Calculated properties

HSE12 gives a (10-10)-oriented SnPd2Ca surface in #194 (t_film = 3.9 Å) (remark: doubtful) an electron work function of 3.46 eV.
DFT-PBEsol predicts that a neutral vacant Zn site (Vac_Zn) in ZnAgPt2Sc4 in #166 (32-atom simulation cell) has a near-Fermi-level density of states (DOS, window half-width ≈ 0.4 eV) of 0.729 states/eV per atom.
DFT-PBEsol predicts that the (001) surface of ZrMoSi in Pnma (16.3 Å film) has an electron work function of 4.16 eV.
DFT-PBEsol gives a slab model of the (100) surface of Pd2SrSi2 (roughly 8 Å in thickness, outermost Pd sites occupied by Zn) an average nearest-neighbor distance of 2.588 Å, a geometric thickness (center to center of the outermost atoms) of 6.506 Å and a minimum distance d_min from a substitution site to any atom in the rest of the slab of 2.427 Å.
DFT-PBEsol predicts that a (010)-oriented Cd3SSeTe surface in #9 (t_film = 7.5 Å) has a VBM depth below vacuum of 5.57 eV.
DFT-PBEsol gives a neutral vacant Ba site (Vac_Ba) in BaSe3 (barium triselenide) in #7 (32-site supercell, μ_Se at the Se-rich limit) (remark: doubtful) an energy of formation of 1.64 eV.
DFT-PBEsol gives a (001)-oriented WTi4 surface in #11 (t_film = 20.7 Å) a surface formation energy of 2.08 J m⁻².
PET-OMat-S (machine-learned potential) predicts that Al substituting for Zn (next to 4 Te) in Zn5SSe2Te2 in I-4m2 (1 in 15) has an energy of substitution of 0.61 eV.
rVV10 predicts that a N substitutional on Se (N_Se) (next to 1 Pt and 2 Sn) in PtSn2VSe8 in #10 (substitution level 1/16) has an energy of substitution of 2.44 eV.
DFT-PBEsol predicts that a neutral vacant Ag site (Vac_Ag) in Ag2Au7 in #162 (27-atom simulation cell) (remark: doubtful) has a near-Fermi-level density of states (DOS, window half-width ≈ 0.4 eV) of 0.340 states/eV per atom.
DFT (LDA) gives a free-standing 2D crystal of GaInS2Se in #36 (3L) (remark: doubtful: the cell may not be fully relaxed) a calculated minimum direct band gap of 1.657 eV.
r2SCAN+rVV10 gives PtCoSe4 in #10 a near-Fermi-level density of states (DOS, window half-width ≈ 0.2 eV) of 0.285 states/eV per atom.